Within HSE06, AuCu (P-3m1) is found to have a formation energy of 0.02 eV/atom. Experiment gives AuCu (phase not stated) a formation enthalpy of -0.0967 eV/atom (298.15 K).
Within vdW-DF3-opt2, IBrCl2 (P-1) is found to have a formation energy of -0.46 eV/atom.
Within PBEsol, AgRbSe (P63/mmc) is found to have a formation energy of -0.66 eV/atom.
CsGaTe2 (C2/c) was studied in WC (remark: doubtful: it includes the strain energy of another functional's geometry), where its formation energy equals -0.69 eV/atom.